Q: What does DFT (PBEsol) give for the calcium hafnium titanium oxide Ca2HfTiO6 (space group I4/m) (at a pressure of 6 GPa) (remark: doubtful)?
A: The directional harmonic mean hole mass ⟨1/m_h*⟩⁻¹ is 0.702 m0.

Task: estimate the DFT (r2SCAN) result for AuLi2 (space group I41/amd).
Answer: D(E) averaged from about 0.4 eV below to about 0.4 eV above E_F 0.309 states/eV per atom and structural energy difference relative to the Immm form 28.78 meV atom⁻¹

Task: estimate the DFT (PBEsol) result for the Zr-Ru-Co-In compound ZrRuCoIn (space group F-43m).
Answer: atomic volume 15.6 Å3/atom

Q: What does DFT (r2SCAN) give for hexagonal NiSrO3 (space group P63/mmc) ((11-20) biaxial strain, ε = +1.6%)?
A: The calculated energy gap is 1.64 eV.

Q: What does PET-OMat-S (machine-learned potential) give for Sn3TiS6Se2 (space group C2)?
A: The Voigt–Reuss–Hill shear modulus is 23.09 GPa, the Young's modulus E in the Hill approximation is 57.33 GPa, the Poisson's ratio ν_H in the Hill approximation is 0.242, the aggregate compressional wave velocity V_P is 3.973 km/s, the polycrystalline shear wave velocity is 2.319 km/s and the elastic Debye temperature θ_D is 264.3 K.

Q: What does DFT (LDA) give for C3H9ClSi (space group P21/m) ([001], [010] shear strain component = +1.8%)?
A: The electron band mass is 0.55 m0.

Task: estimate the vdW-DF3-opt2 result for AgKGe2H6 (space group Pm) (remark: doubtful: it relaxed to a cell whose proportions differ from the given one's by over 8%).
Answer: atomic volume 16.6 Å3/atom

Q: What does vdW-DF2 give for the lead tin mercury telluride Pb2SnHg2Te5 (space group R3m) (remark: doubtful: it includes the strain energy of another functional's geometry)?
A: The formation energy from the elements is -0.03 eV per atom.

Task: estimate the DFT (PBEsol) result for the Nb-Au compound NbAu7 (space group Fm-3m).
Answer: lowest zone-centre optic mode frequency (negative when imaginary) 50.47 cm-1

Task: estimate the DFT (r2SCAN) result for Bi3SbS3 (space group P21/m) ((100) biaxial strain, ε = -1%).
Answer: calculated energy gap 0.86 eV

Q: What does DD-r2SCANH give for Bi2TeO6 (space group Cmce) (at a pressure of 9 GPa)?
A: The onset energy of strong light absorption (abs. coeff. 10/μm) is 4.695 eV, the reflectance at 589 nm is 14.52 %, the real refractive index (589 nm) is 2.231, the Im(ñ) at 589 nm is 0.000, the real refractive index (193 nm) is 2.929 and the Im(ñ) at 193 nm is 0.522.

Task: estimate the DFT (PBEsol) result for the Zr-Sn-Bi compound Zr6SnBi2 (space group P-62m).
Answer: D(E) averaged from about 0.2 eV below to about 0.2 eV above E_F 0.446 states/eV per atom, Voigt–Reuss–Hill shear modulus 43.71 GPa, Young's modulus E in the Hill approximation 116.0 GPa, C11 174.3 GPa, C12 97.64 GPa and C13 79.41 GPa

Task: estimate the TM result for the Co-Pt-Cu compound Co2PtCu8 (space group C2/m) (remark: doubtful: it includes the strain energy of another functional's geometry).
Answer: formation energy from the elements 0.05 eV per atom

Task: estimate the DFT (r2SCAN) result for the Sr-Cd-Bi compound Sr9Cd4Bi9 (space group Pbam) (+2% equibiaxial strain in (010), other strain components zero).
Answer: mean nearest-neighbour distance 3.191 Å, shortest Cd–neighbor distance in the first coordination shell 2.940 Å and longest Cd–X distance (X = first-shell neighbor) 3.867 Å

Q: What does hybrid DFT (HSE06) give for AgK5O2Se (space group P4/mmm) (uniaxial strain ε = -1% along [001])?
A: The electron band mass is 0.59 m0.

Q: What does HSEsol give for C3H5N9 (space group P-1) ((001) biaxial strain, ε = +1.5%)?
A: The electron band mass is 2.09 m0.

Q: What does DFT (LDA) give for the hafnium copper silver sulfide Hf3Cu2AgS8 (space group R-3m)?
A: The D(E) averaged from about 0.4 eV below to about 0.4 eV above E_F is 0.308 states/eV per atom.

Q: What does DFT (PBEsol) give for ScAu6Bi (space group P4/mmm) (on the lattice of ScPd6Bi)?
A: The calculated energy gap is 0.00 eV.

Q: What does DFT (PBEsol) give for Pb7SiC4 (space group P3m1)?
A: The atomic volume is 23.6 Å3/atom.

Q: What does r2SCAN+D3(BJ) give for AtIBr2 (space group Cmc21) (at a pressure of 4 GPa)?
A: The atomic volume is 31.8 Å3/atom.

Q: What does SevenNet-0 (machine-learned potential) give for the La-Pd-Cd compound La3Pd4Cd4 (space group Immm)?
A: The compression modulus is 71 GPa.

Task: estimate the DFT (PBEsol) result for the scandium aluminum gallium oxide Sc6AlGaO (space group P42/mmc).
Answer: D(E) averaged from about 0.4 eV below to about 0.4 eV above E_F 0.957 states/eV per atom, Voigt–Reuss–Hill shear modulus 51.48 GPa, Young's modulus E in the Hill approximation 128.6 GPa, maximum phonon frequency at Γ (simulation cell) 466.0 cm-1, total energy with respect to the F-43m-ordered phase 0.025 meV atom⁻¹ and Poisson's ratio ν_H in the Hill approximation 0.249

Q: What does DFT (PBEsol) give for Zn2MnBa2As2O2 (space group I4/mmm) (NM calculation)?
A: The D(E) averaged from about 0.4 eV below to about 0.4 eV above E_F is 0.588 states/eV per atom and the ΔE vs. FM start is 1296 meV per Mn atom.

Task: estimate the r2SCAN+D3(BJ) result for alpha-N (space group Pa-3) (remark: doubtful: two programs disagree under rev-vdW-DF2).
Answer: atomic volume 19.7 Å3/atom

Q: What does r2SCAN+rVV10 give for Si3N (space group Cmmm) (at a pressure of 1.5 GPa)?
A: The longest N–X distance (X = first-shell neighbor) is 1.113 Å and the volumetric change is -16.90 %.

Q: What does hybrid DFT (HSE06) give for MgCd5Se4Te2 (space group P3m1)?
A: The calculated smallest direct gap is 1.123 eV.

Task: estimate the vdW-DF-C09 result for ZrHfS3Te (space group P3m1).
Answer: atomic volume 23.6 Å3/atom

Q: What does PET-OMat-S (machine-learned potential) give for GeSi8C (space group R3m)?
A: The lowest zone-centre optic mode frequency (negative when imaginary) is 72.90 cm-1.

Task: estimate the hybrid DFT (HSE06) result for the potassium lithium scandium bromide K2LiScBr6 (space group I4/m) ((001) biaxial strain, ε = -0.75%).
Answer: calculated smallest direct gap 4.605 eV, E_strain 0.300 meV atom⁻¹ and average in-plane stress (tensile positive) -0.204 GPa

Task: estimate the DFT (PBEsol) result for the Pd-Co-In compound Pd6CoIn2 (space group C2/m).
Answer: magnetic moment per atom 0.22 μ_B/atom

As measured, unstrained TaS2 (hexagonal, P63/mmc) has a = 3.314 Å and a density of 6.86 g/cm³.
Q: What does r2SCAN+D3(BJ) give for 2H-TaS2 ((0001) biaxial strain, ε = +1%)?
A: The a-axis lattice constant is 3.352 Å, the c is 12.07 Å, the theoretical density is 6.932 g/cc, the mean nearest-neighbour distance is 2.474 Å, the shortest S–neighbor distance in the first coordination shell is 2.474 Å and the longest S–X distance (X = first-shell neighbor) is 2.474 Å.

Q: What does DFT (r2SCAN) give for ZrFeCoIn (space group F-43m) (remark: without LO-TO splitting)?
A: The highest optical phonon frequency at Γ is 235 cm-1.